First-principles data

Calculations on HfCl4 adsorbed on a full inhibitor layer of benzenethiol (bound by PhSH → C6H5* + S* + ½ H2; 2.0 per nm²), less one molecule per cell, on clean (110) facet of W (1.48 nm² supercell) with r2SCAN+rVV10 yield a shortest distance from the molecule's Hf to an inhibitor's S of 2.72 angstrom, a nearest-neighbor distance from the molecule's Cl to surface W of 2.52 angstrom, a nearest-neighbor distance from the molecule's Hf to surface W of 2.77 angstrom, a Hf height of the precursor above the pristine layer's top heavy atom of 0.2 angstrom and a net molecular charge in the adsorbed state (Bader partitioning) of -0.55 e.